Ta2W3Re2Al2 (I4/mmm, #139) by r2SCAN+rVV10 -> formation energy -0.3 eV/atom